LaRh$_3$ on a 6H-SiC(000-1) substrate
functional: r2SCAN meta-GGA
specific interface energy γ$_i$: 0.40 J/m²

YRh on an O-terminated diamond(100) substrate
functional: r2SCAN with HSE06 band edges
remark: this method failed its lab check
n-type Schottky barrier: 4.79 eV
p-type Schottky barrier: 0.51 eV

Pm-3m ScPd3(110) on F-43m InSb(110)
functional: r2SCAN+rVV10
remark: this method failed a lab check: work of separation
work of interfacial separation: 2.58 J/m²

F-43m ZnSe(100) on I-42d ZnSnAs2(100), fit 3
functional: r2SCAN+rVV10
shortest interatomic distance across the interface: 2.40 Å

Os(0001) on ZrN(001) (rock salt structure)
functional: r2SCAN+rVV10
work of separation (WoS): 3.38 J/m²
adhesion energy W$_{ad}$ (capped at twice the metal's surface energy): 3.38 J/m²
equilibrium wetting angle θ$_{eq}$: 94 degrees
interlayer distance at the interface: 2.51 Å

In on an AlGaSb$_2$(001) substrate
functional: r2SCAN meta-GGA
specific interface energy γ$_i$: 0.28 J/m²

Ge$_3$N$_4$(10-10)/LaOF(100) interface
functional: r2SCAN+rVV10 with HSE06 band edges
barrier height for holes going from Ge$_3$N$_4$ to LaOF: 0.71 eV
barrier height for electrons going from LaOF to Ge$_3$N$_4$: -1.86 eV

FePt(001)/cubic C(100)
functional: r2SCAN+rVV10
shortest interatomic distance across the interface: 1.92 Å

YCu$_5$ on a Si(100) substrate
functional: r2SCAN with HSE06 band edges
remark: this method failed its lab check
n-type Schottky barrier: 0.24 eV
p-type Schottky barrier: 0.88 eV

KTa$_x$Nb$_{1-x}$O$_3$ (x = 0.25)/PbHfO$_3$ heterostructure, pseudomorphic on PbHfO$_3$(001)
functional: a dielectric-dependent hybrid with spin–orbit coupling
remark: this method failed a lab check: barrier for electrons
barrier height for electrons going from KTa$_{0.25}$Nb$_{0.75}$O$_3$ to PbHfO$_3$: 1.119 eV

Ni$_2$Ge on a Si(100) substrate
functional: r2SCAN with HSE06 band edges
n-type Schottky barrier: 0.53 eV
p-type Schottky barrier: 0.59 eV

V$_3$B$_4$(001)/Ga$_2$Te$_5$(121)
functional: r2SCAN+rVV10
remark: this method failed a lab check: work of separation
work of interfacial separation: 2.72 J/m²

Hg$_{0.1875}$Mg$_{0.8125}$S$_{0.3125}$Se$_{0.6875}$/Zn$_{0.5625}$Mg$_{0.4375}$S$_{0.4375}$Te$_{0.5625}$ heterostructure, pseudomorphic on Zn$_{0.125}$Mg$_{0.875}$Se(001)
functional: HSE06 with spin–orbit coupling
barrier height for electrons going from Hg$_{0.1875}$Mg$_{0.8125}$S$_{0.3125}$Se$_{0.6875}$ to Zn$_{0.5625}$Mg$_{0.4375}$S$_{0.4375}$Te$_{0.5625}$: 0.689 eV
barrier height for holes going from Hg$_{0.1875}$Mg$_{0.8125}$S$_{0.3125}$Se$_{0.6875}$ to Zn$_{0.5625}$Mg$_{0.4375}$S$_{0.4375}$Te$_{0.5625}$: -0.940 eV
calculated energy gap of Hg$_{0.1875}$Mg$_{0.8125}$S$_{0.3125}$Se$_{0.6875}$: 2.593 eV
calculated energy gap of Zn$_{0.5625}$Mg$_{0.4375}$S$_{0.4375}$Te$_{0.5625}$: 2.341 eV

Al$_x$Ga$_{1-x}$N (x = 0.75)/In$_{0.0625}$Al$_{0.375}$Ga$_{0.5625}$N heterostructure, pseudomorphic on AlN(0001)
functional: HSE06 with spin–orbit coupling
barrier height for electrons going from Al$_{0.75}$Ga$_{0.25}$N to In$_{0.0625}$Al$_{0.375}$Ga$_{0.5625}$N: -0.736 eV
calculated energy gap of Al$_{0.75}$Ga$_{0.25}$N: 5.042 eV
calculated energy gap of In$_{0.0625}$Al$_{0.375}$Ga$_{0.5625}$N: 3.745 eV

AgGaSe$_2$(110)/SrSnO$_3$(001) interface
functional: r2SCAN+rVV10 with HSE06 band edges
barrier height for holes going from AgGaSe$_2$ to SrSnO$_3$: 2.34 eV
barrier height for electrons going from SrSnO$_3$ to AgGaSe$_2$: 0.15 eV

ZrO$_2$ with a largely disordered Sr$_3$Rh metal gate
functional: r2SCAN with HSE06 band edges
remark: a learned potential made the glass; doubtful
p-type Schottky barrier: 4.426 eV